Within HSE06+D3(BJ), PdSnSe3 in P21/m is found to have a computed electronic band gap of 0.0 eV. Within MS0, Ba<sub>2</sub>CaMgCd<sub>2</sub>P<sub>2</sub>As<sub>2</sub> in No. 8 is found to have a heat of formation of -0.9 eV atom⁻¹. The (110) face of MgHN in No. 40 (8.8 Å thick layer) was studied in rev-vdW-DF2, where its electron affinity equals 2.7 eV. CsBeF<sub>3</sub> in No. 19 was studied in TASK, where its computed electronic band gap equals 10.6 eV. The (010) surface of In5P2Sb3 in Immm (11.5 Å film) was studied in r²SCAN, where its density of states within about 0.2 eV of the Fermi energy equals 0.331 states/eV per atom. Within rev-vdW-DF2, Ni2SSe3 in C2/m is found to have a heat of formation of -0.3 eV atom⁻¹. The (100) face of GaAl<sub>2</sub>As<sub>3</sub> in No. 31 (8.0 Å thick layer) was studied in HSE06, where its electron affinity equals 4.0 eV. Within SOGGA, the (110) face of TiFeCoSn in No. 216 (6.3 Å thick layer) is found to have a density of states within about 0.2 eV of the Fermi energy of 1.099 states/eV per atom, a spin polarization around the Fermi energy of -36.17 % and a maximum local spin moment of 2.297 Bohr magnetons.